a mean-field microkinetic model on r2SCAN+rVV10//rev-vdW-DF2 (worse than guessing on published processes) gives two-step (AB) thermal ALD of Mo on single-crystal Mo(110), A = MoO2Br2, B = Al(CH3)3 (doses: 10 Pa for 2 s then 100 Pa for 10 s, with 5 s purges) (remark: this model missed its lab check; saturation is unsure, as dense layers rebuild the surface; no growth of Mo, with solid C favoured; that may be false, as this functional puts deposition too far uphill) a net per-cycle Mo growth at 100 °C of 0.00 atoms/nm², a net per-cycle Mo growth at 200 °C of 0.00 atoms/nm² and a net per-cycle Mo growth at 300 °C of 0.00 atoms/nm².